PBEsol+DMFT predicts that a sheet of CoPt3Se8 (R-3m) (2 layers) has a theoretical Eg of 0.00 eV.
DFT-HSE06 gives the (110) surface plane of ordered Hf₀.₅Zr₀.₅O₂ (I4₁/amd, #141) (7.1 Å film) a theoretical Eg of 4.75 eV.
vdW-DF-C09 gives the (112̄0) surface plane of Co3 Ir2 Rh1 (P3m1, #156) (5.3 Å film) a theoretical Eg of 0.00 eV.
DFT-HSE06 predicts that the (010) surface plane of ordered MoSi₀.₅Ge₁.₅ (Cm, #8) (6.5 Å film) has a theoretical Eg of 0.00 eV.